Calculated properties

Compound & Symmetry & Case & Method & Remark & ⁹¹Zr isotropic hyperfine coupling constant [MHz] \\
\hline
monoclinic ZrO2 & P21/c & Ga on Zr's site next to a vacancy of O, charge -2, spin 1/2, on the O site with 3 Zr at a mean 2.09 Å, about C1 symmetry, nucleus: Zr with 7 O at 2.05 to 2.28 Å, 3.38 Å from the atom with the most spin & r²SCAN on HSE06 geometries & hardly checked against measurements for such a metal; much of the isotropic part may be the PAW potential's error; the isotropic part is numerically unsure by about 3 MHz; the orbital term is left out, and may be large; the isotropic part lacks core polarization; in a test radical the isotropic part was over 25% off the all-electron value & 8.80 \\
zircon (ZrSiO4) & - & phosphorus–yttrium defect pair (P_Si–Y_Zr), charge +1, spin 1/2, about Cs symmetry, nucleus: Zr with 8 O at 2.06 to 2.28 Å, 2.28 Å from the atom with the most spin & r²SCAN on HSE06 geometries & the isotropic part is numerically unsure by about 3 MHz; the isotropic part lacks core polarization; in a test radical the isotropic part was over 25% off the all-electron value & 4.58 \\
ordered Hf0.5Zr0.5O2 & Pc, monoclinic & fluorine–lanthanum defect pair (F_O–La_Zr), polar orthorhombic phase, Hf and Zr in alternate (001) planes, charge +1, spin 1/2, on the O site with 2 Hf and 1 Zr at a mean 2.11 Å, about C1 symmetry, nucleus: Zr with 7 O at 2.02 to 2.29 Å, 2.12 Å from the atom with the most spin & HSE06 & a lower, rearranged state exists; the isotropic part is numerically unsure by about 3 MHz; the isotropic part lacks core polarization & 15.7 \\
w-AlN & - & oxygen–zirconium defect pair (O_N–Zr_Al), charge -1, spin 1/2, about Cs symmetry, nucleus: Zr with 1 O at 2.11 Å and 4 N at 2.11 to 2.80 Å, part of the defect and with the most spin & r²SCAN on HSE06 geometries & hardly checked against measurements for such a metal; much of the isotropic part may be the PAW potential's error; the isotropic part is numerically unsure by about 3 MHz; the orbital term is left out, and may be large; the isotropic part lacks core polarization; in a test radical the isotropic part was over 25% off the all-electron value & -1.38 \\
baddeleyite-type HfO2 & - & nitrogen–zirconium defect pair (N_O–Zr_Hf), charge +2, spin 1/2, on the O site with 3 Hf at a mean 2.08 Å, about C1 symmetry, nucleus: Zr with 6 O at 2.04 to 2.28 Å and 1 N at 2.15 Å, part of the defect, 2.15 Å from the atom with the most spin & HSE06 & the isotropic part is numerically unsure by about 3 MHz; the isotropic part lacks core polarization & 4.13 \\